First-principles data

CoSi2 [#225], randomly placed interstitial C atoms, 5.8 per 100 lattice sites, begun on the site that a DFT search chose
functional: DFT (PBEsol)
remark: the interstitials may not be on their most stable site
density ρ: 4.96 g/cc
relative volume difference from the pristine crystal with the same number of sites (uncertain by 0.5 percentage points or more): 4.5 %